Simulation summary

compound  space group  method  remark  energy of mixing from Sc6S5 and Sc6Te5 in the C2/m structure [meV/atom]
Sc6TeS4  C2/m  DFT (PBEsol)  doubtful: the cell and its end members may not have kept one structure  25.67